r2SCAN+rVV10 run on tetragonal ordered Mg0.2Zn0.8O (#119) finished: mass density = 5.19 g cm⁻³, signed distance to the hull of all other phases (positive above) = 38 meV atom⁻¹, cohesive energy E_c = 4.18 eV/atom
DFT (r2SCAN) run on orthorhombic Ir2Ni (#71) finished: mass density = 18.81 g cm⁻³, signed distance to the hull of all other phases (positive above) = 7 meV atom⁻¹, cohesive energy E_c = 6.31 eV/atom, DOS at the Fermi level = 1.02 per eV per atom
DFT (r2SCAN) run on hexagonal CaInNd (#194) finished: mass density = 5.40 g cm⁻³, signed distance to the hull of all other phases (positive above) = -53 meV atom⁻¹, DOS at the Fermi level = 0.18 per eV per atom
DFT (r2SCAN) run on perovskite neodymium scandate finished: mass density = 6.07 g cm⁻³, signed distance to the hull of all other phases (positive above) = -47 meV atom⁻¹ [experiment: density 6.122 g/cm³ (perovskite, from unit-cell volume)]
DFT (PBEsol) run on tetragonal InTi2V (#123) finished: mass density = 6.55 g cm⁻³, signed distance to the hull of all other phases (positive above) = -6 meV atom⁻¹, DOS at the Fermi level = 0.95 per eV per atom
r2SCAN+rVV10 run on tetragonal HoMnO4 (#141) finished: mass density = 6.16 g cm⁻³, signed distance to the hull of all other phases (positive above) = 95 meV atom⁻¹
r2SCAN+rVV10 run on trigonal As4GeSe4 (#164) finished: mass density = 5.60 g cm⁻³, signed distance to the hull of all other phases (positive above) = 70 meV atom⁻¹, cohesive energy E_c = 3.09 eV/atom, DOS at the Fermi level = 0.02 per eV per atom
DFT (r2SCAN) run on rhombohedral Au2Ba3 (#148) finished: mass density = 7.00 g cm⁻³, signed distance to the hull of all other phases (positive above) = -2 meV atom⁻¹, cohesive energy E_c = 3.24 eV/atom, DOS at the Fermi level = 0.84 per eV per atom
DFT (r2SCAN) run on Ti3Nb2C4 (C2/m) finished: mass density = 5.90 g cm⁻³, signed distance to the hull of all other phases (positive above) = 2 meV atom⁻¹, cohesive energy E_c = 7.23 eV/atom, DOS at the Fermi level = 0.36 per eV per atom
optB86b-vdW run on orthorhombic ordered Sn0.5Ge0.5Se (#26) finished: mass density = 5.77 g cm⁻³, signed distance to the hull of all other phases (positive above) = 7 meV atom⁻¹
DFT (r2SCAN) run on rhombohedral N8Ti3Y5 (#166) finished: mass density = 5.84 g cm⁻³, signed distance to the hull of all other phases (positive above) = 144 meV atom⁻¹, cohesive energy E_c = 6.37 eV/atom, DOS at the Fermi level = 0.29 per eV per atom
r2SCAN+rVV10 run on rock-salt cadmium sulfide (#225) finished: mass density = 6.00 g cm⁻³, signed distance to the hull of all other phases (positive above) = 38 meV atom⁻¹, cohesive energy E_c = 2.95 eV/atom [experiment: CdS (P63mc): cohesive energy 128 kcal/mol; CdS (greenockite, P63mc): density 4.8 g/cm³ (specific gravity of mineral)]
r2SCAN+rVV10 run on AgZn2AlTe4 (I-42m) finished: mass density = 5.52 g cm⁻³, signed distance to the hull of all other phases (positive above) = 5 meV atom⁻¹, cohesive energy E_c = 3.00 eV/atom
DFT (r2SCAN) run on rhombohedral CRh4 (#166), spin-restricted finished: mass density = 11.29 g cm⁻³, cohesive energy E_c = 5.58 eV/atom, DOS at the Fermi level = 1.088 per eV per atom
DFT (r2SCAN) run on YMn2C2 (Fddd) finished: mass density = 6.21 g cm⁻³, signed distance to the hull of all other phases (positive above) = 73 meV atom⁻¹, cohesive energy E_c = 5.39 eV/atom, DOS at the Fermi level = 0.40 per eV per atom
r2SCAN+rVV10 run on triclinic RbSnTe3 (#2) finished: mass density = 4.87 g cm⁻³, signed distance to the hull of all other phases (positive above) = 37 meV atom⁻¹, cohesive energy E_c = 2.91 eV/atom
DFT (r2SCAN) run on rhombohedral ordered Mg0.5Hg0.5O (#166) finished: mass density = 8.00 g cm⁻³, signed distance to the hull of all other phases (positive above) = -2 meV atom⁻¹, cohesive energy E_c = 3.65 eV/atom
r2SCAN+rVV10 run on tetragonal Hg24Se32TaZn7 (#121) finished: mass density = 7.54 g cm⁻³, signed distance to the hull of all other phases (positive above) = 63 meV atom⁻¹, cohesive energy E_c = 2.29 eV/atom, DOS at the Fermi level = 0.04 per eV per atom
DFT (r2SCAN) run on tetragonal Al2Fe5Si (#139) finished: mass density = 6.17 g cm⁻³, signed distance to the hull of all other phases (positive above) = 55 meV atom⁻¹, cohesive energy E_c = 4.59 eV/atom, DOS at the Fermi level = 0.58 per eV per atom
DFT (r2SCAN) run on MgHf2Al5 (Pbam) finished: mass density = 6.20 g cm⁻³, signed distance to the hull of all other phases (positive above) = 51 meV atom⁻¹, cohesive energy E_c = 4.43 eV/atom, DOS at the Fermi level = 0.31 per eV per atom
DFT (PBEsol) run on monoclinic ordered TiGe0.25Si0.75 (#11) finished: mass density = 4.89 g cm⁻³, signed distance to the hull of all other phases (positive above) = 12 meV atom⁻¹, DOS at the Fermi level = 0.25 per eV per atom
DFT (r2SCAN) run on tetragonal La4SbSn2 (#122) finished: mass density = 6.44 g cm⁻³, signed distance to the hull of all other phases (positive above) = 2 meV atom⁻¹, cohesive energy E_c = 4.61 eV/atom, DOS at the Fermi level = 0.85 per eV per atom
DFT (r2SCAN) run on tetragonal CuPt2Sn (#139) finished: mass density = 15.33 g cm⁻³, signed distance to the hull of all other phases (positive above) = 43 meV atom⁻¹, cohesive energy E_c = 4.99 eV/atom, DOS at the Fermi level = 0.25 per eV per atom
r2SCAN+rVV10 run on Sc2MgO (R-3m) finished: mass density = 3.16 g cm⁻³, signed distance to the hull of all other phases (positive above) = 54 meV atom⁻¹, cohesive energy E_c = 4.88 eV/atom, DOS at the Fermi level = 0.63 per eV per atom
DFT (r2SCAN) run on monoclinic BiDy3O3 (#12) finished: mass density = 9.44 g cm⁻³, signed distance to the hull of all other phases (positive above) = 30 meV atom⁻¹
r2SCAN+U run on Y24Cu7TiO48 (P1) finished: mass density = 5.45 g cm⁻³, signed distance to the hull of all other phases (positive above) = 50 meV atom⁻¹
r2SCANh run on monoclinic Bi7Lu8O32Si (#5) finished: mass density = 9.56 g cm⁻³, signed distance to the hull of all other phases (positive above) = 55 meV atom⁻¹
DFT (r2SCAN) run on cubic Ba2CaMoO6 (#225) finished: mass density = 5.70 g cm⁻³, signed distance to the hull of all other phases (positive above) = -46 meV atom⁻¹, cohesive energy E_c = 5.83 eV/atom
r2SCAN+rVV10 run on YGaS3 (Cmcm) finished: mass density = 3.89 g cm⁻³, signed distance to the hull of all other phases (positive above) = 46 meV atom⁻¹, cohesive energy E_c = 4.90 eV/atom
DFT (PBEsol) run on tetragonal Ni5SbTe2 (#139) finished: mass density = 8.49 g cm⁻³, signed distance to the hull of all other phases (positive above) = -10 meV atom⁻¹, DOS at the Fermi level = 0.80 per eV per atom
r2SCAN+U run on triclinic CoCu7O48Y24 (#2) finished: mass density = 5.49 g cm⁻³, signed distance to the hull of all other phases (positive above) = 35 meV atom⁻¹
r2SCAN+U run on monoclinic Cu16MgO24Sr7 (#5) finished: mass density = 5.45 g cm⁻³, signed distance to the hull of all other phases (positive above) = 48 meV atom⁻¹